{"formula": "Co1 Cu1 Hf1 Ni1", "sg": "Pmmm, orthorhombic", "xc": "r²SCAN", "interband imaginary permittivity ε″ at 3 eV": 24, "interband imaginary permittivity ε″ at 5 eV": 8.4}
{"formula": "Sr2PtAu3Ga4", "sg": "P-4m2", "xc": "r²SCAN", "interband imaginary permittivity ε″ at 3 eV": 5.8, "interband imaginary permittivity ε″ at 5 eV": 5.9}